DFT results

1. Ge, (001) facet, H-terminated 17.3 Å slab: PBE slab thickness between the outermost non-H nuclei 15.71 Å, smallest separation between two non-hydrogen atoms 2.472 Å
2. Zr₂PdZn [P4/mmm], (110) facet, slab thickness = 4.8 Å: PBEsol density of electronic states g(E) within roughly 0.2 eV on either side of the Fermi level 1.518 states/eV per atom
3. TiPtSe₄ [P3̄m1], Sc_Ti defect, 1 of 4 replaced: rev-vdW-DF2 density of electronic states g(E) within roughly 0.4 eV on either side of the Fermi level 0.235 states/eV per atom
4. SnGeO4 [Cmmm], neutral Sn-on-Ge antisite, 24-atom cell, from the pure elements: r2SCAN (remark: doubtful: it includes the strain energy of another functional's geometry) ΔE_f -0.06 eV
5. Sb2S3, sheet: PBE calculated band gap E_g 1.18 eV
6. Ag₃SnP₇ [P2₁/m], (010) facet, slab thickness = 16.5 Å: PBEsol CBM depth below vacuum 4.87 eV
7. H2CdO2 [P-3m1], sheet, 4 layers: r2SCAN+D3(BJ) cleavage energy E_cl 0.61 J m⁻²
8. TlGaGe₂Te₂ [R3m], 2D sheet, 2-layer slab: PET-MAD-S 1.6+D3(BJ) (machine-learned potential) cleavage energy E_cl 0.29 J m⁻²
9. SnSiO4 [P-421m], (100) surface, 11.3 Å film: HSE06+D3(BJ)-ATM calculated band gap E_g 3.64 eV
10. Cd₆TeS₃Se₂ [Cm]: PBE E_f -0.60 eV per atom
11. WMo [Imma]: PET-OMat-S (machine-learned potential) V/N 16.0 Å^3/atom
12. YNi₂Ge₂ [I4/mmm], (100) facet, slab thickness = 8.1 Å: PBE nearest-neighbor distance averaged over all atoms 2.457 Å, extent of the slab's atomic coordinates along the surface normal 6.672 Å, shortest interatomic distance 2.322 Å
13. rutile VO₂ [P4₂/mnm]: PBE (remark: doubtful: it includes the strain energy of another functional's geometry) E_f -2.34 eV per atom; vs lab value: formation enthalpy = -713 kJ/mol (tetragonal)
14. La₂Ni₂In [P4/mbm], (100) facet, slab thickness = 3.8 Å: r2SCAN surface energy per unit area 1.01 J m⁻²
15. Ga₇AsSb₆ [Cm]: r2SCAN unit-cell parameter a 7.439 Å, b lattice parameter 4.295 Å, cell parameter along the c axis 24.65 Å
16. Al₅GaP₂As₃Sb [Cm], Zn_Al defect (next to 1 As, 1 P and 2 Sb), with 6.67% zinc: WC calculated occupied-unoccupied gap 0.000 eV
17. Na2La2Si3O10 [I4/mmm]: r2SCAN unit-cell parameter a 3.527 Å, cell parameter along the c axis 29.37 Å
18. PtNi₆ [R3̄m], Pd_Ni defect (site 3 of 3), with 16.7% palladium: PBEsol density of electronic states g(E) within roughly 0.4 eV on either side of the Fermi level 1.477 states/eV per atom, near-E_F spin polarization -62.04 %, total spin moment m_s of the cell 3.799 Bohr magnetons, maximum site-projected spin moment 0.755 Bohr magnetons
19. Fe2CoPd [P4/mmm], Cu substituting for Co, 25% Cu: r2SCAN density of electronic states g(E) within roughly 0.4 eV on either side of the Fermi level 0.600 states/eV per atom, near-E_F spin polarization -55.95 %, total spin moment m_s of the cell 30.9 Bohr magnetons, maximum site-projected spin moment 3.142 Bohr magnetons
20. TiCoNiSi2 [I-4m2], (100) surface, 7.1 Å film: PBEsol workfunction 4.52 eV
21. HfW2TiO8 [Pmmm]: PBEsol (remark: doubtful: it includes the strain energy of another functional's geometry) E_f -2.66 eV per atom
22. Cs₃TaO₈ [I4̄2m]: MACE-MPA-0 (machine-learned potential) incompressibility 33 GPa
23. SnSSe [Imma], Se_S⁰ defect, 24-atom supercell, referenced to the pure elements: PBE+D3(BJ) ΔE_f 0.26 eV
24. TaVC [P3m1]: PBEsol incompressibility 248 GPa
25. GeSiO4 [Cmmm], (100) surface, 15.3 Å film: r2SCAN calculated band gap E_g 3.66 eV
26. Pb2SSe [R-3m], (11-20) surface, 4.2 Å film: revPBE ionization potential (IP) 4.68 eV
27. Sr₂HfTiO₆ [I4/m], (100) facet, slab thickness = 11.2 Å: PBEsol ionization potential (IP) 6.25 eV
28. Ba₄SeS₇ [P1]: r2SCAN V/N 30.3 Å^3/atom
29. Mo3Se2STe3, sheet: PBEsol (remark: doubtful) electron effective mass m* 0.65 m_e
30. α-PbO [P4/nmm], 2D sheet, 2-layer slab: HSE06@PBE ionization potential (IP) 5.02 eV
31. MgZn3O4 [R3m], (11-20) surface, 4.8 Å film: HSEsol CBM depth below vacuum 3.34 eV
32. LiPt [P6̄m2], (112̄0) facet, slab thickness = 5.5 Å: PBE surface energy per unit area 1.46 J m⁻²